Calculated properties

With DFT-PBEsol, we obtain for substitutional Y on the Hf site in the Mo(110)/m-HfO₂(010)/Mo(110) metal–insulator–metal stack (interface 1, 2.6 Å from the electrode's outermost plane, site bonded to 1 Mo and 5 O, 9.4×10¹³ /cm²) (remark: one site in one model) a defect-to-electrode electron transfer (Bader charge analysis) of -0.19 and a net atomic charge of Y from Bader analysis of 1.99 e.

With r²SCAN molecular dynamics, we obtain for one impact of a neutral 5 eV Cl atom on freestanding monolayer h-BN (incident along the surface normal, aim point 0.1 Å from the topmost B, trajectory 0.10 Å from a top B and 1.38 Å from a top N, T = 0 K, depth measured down from the topmost host atom (negative above)) (remark: one trajectory, not a mean) a potential energy change ΔV at 1.3 fs along the trajectory of -0.24 eV, a potential energy change ΔV at 13.1 fs along the trajectory of -0.29 eV, a potential energy change ΔV at 24.9 fs along the trajectory of 0.02 eV, a potential energy change ΔV at 39.2 fs along the trajectory of 2.82 eV, a potential energy change ΔV at 41.2 fs along the trajectory of 3.03 eV and a potential energy change ΔV at 81.5 fs along the trajectory of 2.18 eV.

Calculations on oxygen vacancy near the GeO₂/Ge(001) interface (z = 0.4 Å into a-GeO₂ (z = 0 at interface 1), bonding neighbors: 2 Ge) with DFT-HSE06 (remark: one site in one model) yield an integrated spin density in charge state +2 of 0.00 μ_B and a minimum Ge–Ge distance across the vacancy (q = +2) of 5.22 angstrom.

With HISS + transition-state theory with r²SCAN prefactors, we obtain for interstitial H in amorphous In2O3 (in cells of 150 atoms) (150-atom cell, configuration 2) (remark: a learned potential made the glass; the activation energy is too high, to judge by measurements on In-Ga-Zn oxides) a log10 of the defect diffusion coefficient in cm²/s for charge state +1 at 100 °C of -20.6, a log10 of the defect diffusion coefficient in cm²/s for charge state +1 at 200 °C of -16.5, a log10 of the defect diffusion coefficient in cm²/s for charge state +1 at 300 °C of -13.9 and a log10 of the defect diffusion coefficient in cm²/s for charge state +1 at 400 °C of -12.1.

With HSE06-D3//r²SCAN+rVV10, we obtain for NH₂ at the OH-terminated Si(111) surface, one OH per topmost Si (undissociated, 0.87 molecules/nm²) (remark: not checked against measurements; an idealized termination) an adsorption energy (negative if bound) of -1.84 eV.

Calculations on Li on Al's site next to a vacancy of N in wurtzite AlN (P63mc) (charge 0, spin 1/2, about Cs symmetry, nucleus: Al with 3 N at 1.84 to 1.85 Å, with the most spin, mean of 2 alike) with PBEsol on HSE06 geometries (remark: the isotropic part lacks core polarization) yield an a_iso(²⁷Al) of 99.3 MHz and a ²⁷Al dipolar hyperfine coupling b (A∥ = a_iso + 2b) of 15.0 MHz.

With ωB97X-D3(BJ), we obtain for the reactant complex of the gas-phase reaction Hf(CH3)2Cp2 + HOSiH2OSiH2OH → Hf(OSiH2OSiH2OH)(CH3)Cp2 + CH4 (singlet; path: direct proton transfer from the second OH; second reactant: a molecular model of a pair of neighbouring silanols; surface modeled: silica) a Hf–O distance (bond formed in the reaction) of 3.98 angstrom, a Mayer bond index of the Hf-O bond that the reaction creates of 0.03, a H–C distance (bond formed in the reaction) of 2.51 angstrom, a Mayer bond index of the H-C bond that the reaction creates of 0.05, a H–O distance (bond formed in the reaction) of 4.27 angstrom and a Mayer bond index of the H-O bond that the reaction creates of 0.00.

Calculations on the reactant complex of the gas-phase ligand exchange Al(C2H5)2(CH3) + Al(CH3)3 → Al(C2H5)(CH3)2 + Al(C2H5)(CH3)2 (singlet state) with ωB97X-D3(BJ) yield an Al–C distance for the longer bond formed in the reaction of 3.73 angstrom and a Mayer bond order of the longer Al-C bond formed in the reaction of 0.00.

With DFT-HSE06, we obtain for Ga on Hf's site next to N on O's site in HfZrO4 (Pc) (an ordered alloy, in its lowest form at each charge) (remark: the supercell may bias an open shell's anisotropy; not checked against measurements) a lowest principal elastic dipole moment at charge +1 and EF = Ev (positive sign: defect expands the lattice) of 1.5 eV, a middle of the three eigenvalues of the elastic dipole P, charge state q = +1, Fermi level pinned at the VBM, P > 0 for expansion of 4.8 eV and a P_max(q = +1, EF = E_VBM), largest eigenvalue of the elastic dipole tensor (positive = expansion) of 7.9 eV.

With RPBE//rev-vdW-DF2, we obtain for atomic N adsorbed on Ir(211) precovered with 3.7 CHC per nm² (1.09 nm² cell) (remark: the same calculation in rev-vdW-DF2 missed its lab check on clean surfaces; the search may have missed a lower arrangement of the layer) an energy of formation from NH₃(g) and H₂(g) of 1.29 eV and a coverage-induced change in adsorption energy from the clean surface (positive if weaker) of 0.82 eV.

Calculations on a surface Hf atom (bonded to 6 O; 0.8 Å below the adsorbate-free surface's top heavy atom) beside intact adsorbed RuCp2 on bare monoclinic-phase HfO₂ (001) substrate (adsorbed at an areal density of 0.95/nm²) with r²SCAN+rVV10 (remark: the surface is metastable, as it has a lower form; a bond of the surface opens) yield a Hf-O bond length (min) of 2.01 angstrom and a longest Hf–O bond of 2.28 angstrom.

Calculations on a K substitutional on Si in palladium silicide (P6̄2m) (energetically preferred site among the inequivalent ones) with DFT-r2SCAN yield a K Bader charge of 0.64 e, a local magnetic moment on K of 0 μ_B, an Ω_rel of 22.0 Å3, a shortest K-Pd interatomic distance of 2.77 angstrom and a shortest K-Si interatomic distance of 3.30 angstrom.

With binary-encounter-Bethe (BEB) theory on G0W0 levels//ωB97X-D3(BJ), we obtain for gaseous SiMe2(OH) (name: hydroxodimethylsilicon) (remark: not checked against measurements) an E(σ_max) for electron-impact ionization of 72 eV.

Calculations on (0001)-oriented wurtzite Al₀.₆₇Sc₀.₃₃N between short-circuited titanium-terminated TiN(111) electrodes (8 cation planes thick, ordered alloy with zigzag chains of the rarer cation, rock-salt TiN strained to fit the film, single domain, with Si in place of all the outermost cations at its top interface, at the top electrode) with RPBE on r²SCAN+rVV10 geometries (remark: the same calculation in r2SCAN+rVV10 missed its lab check; the electrode is strained by up to 5.6%; an interface reacted; carriers spilled into the film in r2SCAN+rVV10, so barriers and fields reflect a pinned band edge, not the interface; includes any change in the interface's bonding) yield a change in electron Schottky barrier height on polarization reversal (P away from minus toward the electrode) of -2.11 eV.

Calculations on a Si vacancy near the interface of Al2O3 on 4H-SiC(0001) (4.0 Å into the 4H-SiC from interface 2, the C face, (000-1), of 4H-SiC against Al2O3, at a site bonded to 4 C) with DFT-r2SCAN (remark: one site in one model; a metastable level in HSE06; the defect moves or rebonds away from this site; the same calculation in HSE06 missed its lab check) yield an ε(+2/+1) − E_VBM, 4H-SiC of 0.75 eV.

Calculations on an O vacancy with added 2 F near the interface of amorphous HfO2 on amorphous SiO2 (2.7 Å into the amorphous HfO2 from interface 1) with DFT-r2SCAN (remark: one site in one model; includes a wider rearrangement of the stack; not checked against measurements) yield a dissociation energy into 2 separate interstitial F atoms 4.7 Å into amorphous HfO₂ (positive if bound), Fermi level at the conduction band minimum of amorphous HfO₂ of -0.03 eV.

Calculations on a surface O atom (bonded to H and 2 Al; donating an H bond to O; 2.5 Å below the adsorbate-free surface's top heavy atom) beside the adsorbed product of the step O-H* + Si2Cl6 → O-Si(SiCl3)Cl2* + HCl (SiCl3 = trichlorosilyl) on amorphous Al₂O₃ surface at a coverage of 7.2 OH per nm² (adsorbed at an areal density of 0.90/nm²) with r²SCAN on r²SCAN+rVV10 geometries (remark: one small patch, and a learned potential made the glass; the surface is metastable, as it has a lower form; the product may have lower forms) yield an initial-state Bader charge of O (no core hole) of -1.57 e and a net Bader charge of the core-ionized oxygen atom, core-hole charge included of -0.91 e.

With DFT-r2SCAN, we obtain for an O atom (bonded to 2 Ga and 1 Zn; 2.76 Å from the defect) at an O vacancy with one H 3.1 Å away (charge -1; as H on metal; the missing O was bonded to 3 Ga; the metals nearest to the vacant site are Ga at 1.6 Å, Ga at 2.3 Å, Ga at 2.6 Å, Ga at 3.0 Å and Zn at 3.2 Å) in amorphous In-Ga-Zn-O (In:Ga:Zn = 1:4:1) (remark: not checked against measurements; a learned potential made the glass; it may ionize in a larger cell; metals trap two of the electrons, and in HSE06 such forms are almost never as stable as charge +1; includes a lasting rearrangement of the glass; without the cell's charged background, about 0.2 eV higher per unit of positive charge; with the core hole its sign may differ) an initial-state chemical shift of the O 1s binding energy from its mean in the defect-free film of 0.07 eV and an initial-state contribution to the O 1s binding energy shift, referenced to the same atom with no defect present of 0.25 eV.

Calculations on a Ga atom (bonded to 4 O; to 5 O without the defect; 2.18 Å from the defect) at an O vacancy with one H 2.8 Å away (charge -1; as H on metal; the missing O was bonded to 2 In, 1 Ga and 1 Zn; the metals nearest to the vacant site are In at 1.5 Å, In at 2.1 Å, Zn at 2.2 Å, Ga at 2.2 Å and Ga at 3.4 Å) in amorphous In-Ga-Zn-O (In:Ga:Zn = 3:1:2) with DFT-r2SCAN (remark: such values missed their lab check; a learned potential made the glass; metals trap two of the electrons, and in HSE06 such forms are almost never as stable as charge +1) yield a NQCC C_Q for Ga-71 of 13.2 MHz and an EFG asymmetry parameter η of 0.17.

Calculations on thermal ALD of Co on Co(0001) from Co(acac)2, then H2O (doses: 10 Pa for 2 s then 100 Pa for 10 s, with 5 s purges, acac: acetylacetonate) with a mean-field microkinetic model on rev-vdW-DF2 (worse than guessing on published processes) (remark: this model missed its lab check; may miss an oxide, with no Hubbard U; the model has no sink for the precursor's carbon, so any that stays limits growth; saturation is unsure, as dense layers rebuild the surface; rests on which adsorbates are assumed to crowd each other; the precursor may go on decomposing, so the real window may end far lower; the film may be impure) yield a minimum temperature of the ALD window, scanned from 50 to 400 °C of 250 °C.

With ωB97M-V/SMD//B3LYP-D4 with no outer waters, we obtain for the neutral complex [RuO₂(C₂O₄)(H₂O)] in water (trigonal bipyramidal, triplet, ligand bound by 2 carboxyl O; ligand, in any protonation state: oxalate) a smallest Ru–O_carboxyl WBI of 0.45, a largest Wiberg index of the Ru–O bonds to carboxyl donor atoms of 0.53, a Ru–O(oxo) WBI of 1.55 and a Ru–O(water) Wiberg bond order of 0.29.

With DFT-r2SCAN, we obtain for a defect pair of a Se substitutional on S and a Cl substitutional on S in molybdenite (molybdenum disulfide) (P6₃/mmc) (2H polytype, at the measured lattice, charge +1, atom: Mo with 4 S at 2.39 to 2.40 Å, 1 Cl at 2.46 Å and 1 Se at 2.52 Å, 2.5 Å from the defect) a ground-state partial charge on molybdenum from Bader analysis of 1.20 e and a Bader charge difference Δq of Mo (defective minus pristine crystal) of -0.04 e.

Calculations on the gas-phase ion-pair formation e⁻ + Cr(C6H6) → Cr⁻ + C6H6⁺ + e⁻ with r²SCAN-D4//ωB97X-D3(BJ) (remark: not checked against measurements) yield a thermochemical onset at 0 K of 8.96 eV.

Calculations on randomly placed La atoms on Si sites in LaSi2 (I41/amd) (6.2 per 100 lattice sites, or 9% of the Si sites) with r²SCAN on PBEsol geometries (remark: from only two cells; the lattice partly rebuilt itself on relaxing; a cell changed shape, which a film might not allow) yield a rough proportion of the projected density of states (PDOS) at the Fermi energy due to lanthanum of 68 % and a rough proportion of the projected density of states (PDOS) at the Fermi energy due to silicon of 32 %.